First-principles data

- amorphous InGaZnO4 (cooled at 3 K/ps), O atom (bonded to 3 In and 1 Zn; 3.99 Å from the defect) at an O vacancy holding one H (charge -1; as H on metal; the missing O was bonded to 2 Ga and 1 Zn; nearest metals Zn at 1.4 Å, Ga at 1.4 Å, Ga at 2.0 Å, Zn at 3.4 Å and Zn at 3.7 Å): r2SCAN (remark: not checked against measurements; a learned potential made the glass; it may ionize in a larger cell; metals trap two of the electrons, and in HSE06 such forms are almost never as stable as charge +1; without the cell's charged background, about 0.2 eV higher per unit of positive charge; with the core hole its sign may differ) initial-state O 1s core-level binding energy shift relative to the O average in the defect-free film 0.30 eV, initial-state O 1s core-level binding energy shift relative to the same atom in the defect-free structure -0.05 eV